Computed values

CO* on Ir(211) at a CO precoverage of 7.3 nm⁻², 1.09 nm² cell by rev-vdW-DF2 (remark: the layer rearranges into a higher form than its reference, and a lower one may exist; the layer has a lower arrangement that the search missed) => shortest bond from adsorbate C to surface Ir 2.04 Å, C-O bond length within the adsorbate 1.18 Å